Computed values

| crystal | space group | theory | result |
|---|---|---|---|
| MnPa₆Cl₁₅ | Fmm2 | r2SCAN+U+rVV10 | nearest-neighbour Mn–Pa distance 2.36 angstrom; nearest-neighbour Pa–Cl distance 2.70 angstrom |
| BaCuZnAl | R3m | r²SCAN | nearest-neighbour Cu–Al distance 2.52 angstrom; nearest-neighbour Zn–Al distance 2.56 angstrom; nearest-neighbour Ba–Cu distance 3.25 angstrom |
| NbVMo₄ | P4/mmm | r²SCAN | nearest-neighbour V–Mo distance 2.70 angstrom; shortest Mo–Mo distance 2.71 angstrom; nearest-neighbour Nb–Mo distance 2.77 angstrom |
| Rb₆O(AsO₄)Cl | F4̄3m | r2SCAN+rVV10 | nearest-neighbour As–O distance 1.70 angstrom; nearest-neighbour Rb–O distance 2.66 angstrom; nearest-neighbour Rb–Cl distance 3.91 angstrom |
| La6In2O | Fm-3m | r²SCAN | nearest-neighbour La–O distance 2.53 angstrom; nearest-neighbour La–In distance 3.63 angstrom |
| Y₃Ag | Immm | r²SCAN | nearest-neighbour Y–Ag distance 3.03 angstrom |
| Zr₆BBi₂ | P6̄2m | r²SCAN | nearest-neighbour Zr–B distance 2.57 angstrom; nearest-neighbour Zr–Bi distance 3.04 angstrom |
| La₅Te₆ | C2/m | r2SCAN+rVV10 | nearest-neighbour La–Te distance 3.21 angstrom |
| Ti₄Rh₇Ge₆ | Im3̄m | r²SCAN | nearest-neighbour Rh–Ge distance 2.48 angstrom; nearest-neighbour Ti–Rh distance 2.82 angstrom |
| Y₂CuP₂O | C2/m | r²SCAN | nearest-neighbour Y–O distance 2.22 angstrom; shortest P–P distance 2.24 angstrom; nearest-neighbour Cu–P distance 2.29 angstrom |
| CrRhIr₂ | Ama2 | r²SCAN | nearest-neighbour Cr–Ir distance 2.65 angstrom; nearest-neighbour Cr–Rh distance 2.65 angstrom |
| HfZrNi₂Pd₂In₂ | P4̄m2 | r²SCAN | nearest-neighbour Hf–Ni distance 2.77 angstrom; nearest-neighbour Hf–Pd distance 2.77 angstrom; nearest-neighbour Ni–In distance 2.77 angstrom; nearest-neighbour Pd–In distance 2.77 angstrom; nearest-neighbour Zr–Ni distance 2.80 angstrom |
| LaYH₂Cl₄ | P6̄m2 | r2SCAN+rVV10 | nearest-neighbour La–H distance 2.24 angstrom; nearest-neighbour Y–H distance 2.24 angstrom; nearest-neighbour Y–Cl distance 2.82 angstrom; nearest-neighbour La–Cl distance 2.90 angstrom |
| Pt2IrTe6 | C2/m | r2SCAN+rVV10 | nearest-neighbour Ir–Te distance 2.64 angstrom; nearest-neighbour Pt–Te distance 2.68 angstrom |
| FeAuSb₄ | P2/m | r²SCAN | nearest-neighbour Fe–Sb distance 2.52 angstrom; nearest-neighbour Au–Sb distance 2.78 angstrom |
| C36H36Fe2O2S2Sn | P1 | r2SCAN+rVV10 | nearest-neighbour H–C distance 1.08 angstrom; shortest C–C distance 1.38 angstrom; nearest-neighbour O–S distance 1.50 angstrom; nearest-neighbour Fe–C distance 2.01 angstrom; nearest-neighbour Sn–C distance 2.14 angstrom |